Computed values

compound & case & theory & remark & adsorbate binding energy E$_b$ (more negative = stronger binding) [eV] \\
\hline
N,N'-dimethylacetamidine adsorbed on hydroxylated α-Al2O3(0001), with 15.3 bridging OH per nm² & 0.73 intact molecules per nm² & r²SCAN+rVV10 & not checked against measurements & -0.90 \\